First-principles data

Within GGA-PBEsol, Al2GaScN4 in C2/m, no. 12 is found to have a lowest optical phonon frequency at Γ (imaginary shown as negative) of 161.9 cm⁻¹.
Zn4CuAg in C2/m, no. 12 was studied in PET-OMAD-S (machine-learned potential) (remark: doubtful: it relaxed to a cell whose proportions differ from the given one's by over 8%), where its lowest optical phonon frequency at Γ (imaginary shown as negative) equals 90.85 cm⁻¹.
Within SevenNet-0 (machine-learned potential), In3Cu2Ti3 in P-62m, no. 189 is found to have a lowest optical phonon frequency at Γ (imaginary shown as negative) of 67.28 cm⁻¹.
ordered Mo0.5W0.5Cr5 in P-1, no. 2 was studied in GGA-PBEsol, where its lowest optical phonon frequency at Γ (imaginary shown as negative) equals 154.4 cm⁻¹.
Within MACE-MPA-0 (machine-learned potential), TiNi4Si3 in Cmm2, no. 35 is found to have a lowest optical phonon frequency at Γ (imaginary shown as negative) of 68.16 cm⁻¹.
Within PET-OMAD-S (machine-learned potential), GaAlPSb in P-4m2 is found to have a lowest optical phonon frequency at Γ (imaginary shown as negative) of 55.54 cm⁻¹.
Within SevenNet-l3i5 (machine-learned potential), CuSr2LiO4 in P4/mmm, no. 123 is found to have a lowest optical phonon frequency at Γ (imaginary shown as negative) of 103.5 cm⁻¹.
ZnTi3N2 in P63/mmc, no. 194 was studied in PET-MAD-S 1.6 (machine-learned potential), where its lowest optical phonon frequency at Γ (imaginary shown as negative) equals 62.67 cm⁻¹.
MoRu2Ni in P4/mmm was studied in MACE-MPA-0 (machine-learned potential), where its lowest optical phonon frequency at Γ (imaginary shown as negative) equals 92.86 cm⁻¹.
Within PET-OMat-S+D3(BJ) (machine-learned potential), C22H12N2O2S in P-1, no. 2 (under 3 GPa) is found to have a lowest optical phonon frequency at Γ (imaginary shown as negative) of 48.79 cm⁻¹.
Cr3V3Ge2 in R32, no. 155 was studied in MACE-MPA-0 (machine-learned potential), where its lowest optical phonon frequency at Γ (imaginary shown as negative) equals 135.4 cm⁻¹.
Within GGA-PBEsol, InAlO3 in R3c (-2% biaxial strain in the (10-10) plane) is found to have a lowest optical phonon frequency at Γ (imaginary shown as negative) of 141.7 cm⁻¹, an ε∞ (isotropic average) of 4.262 and a long-wavelength refractive index n∞ averaged over polarisation directions of 2.064.